{"compound": "SrEuAu2Zn4Ge2", "space_group": "Amm2", "method": "r²SCAN", "average volume per atom [Å3/atom]": 20.1}
{"compound": "orthorhombic SrY2Te4", "space_group": "#63", "method": "HSE06", "average volume per atom [Å3/atom]": 34.4}
{"compound": "EuRhAl4SiGe", "space_group": "I4/mmm", "method": "MACE-MPA-0 (machine-learned potential)", "average volume per atom [Å3/atom]": 18.4}
{"compound": "cubic TiCoNiZn", "space_group": "#216", "method": "PBEsol", "average volume per atom [Å3/atom]": 11.9}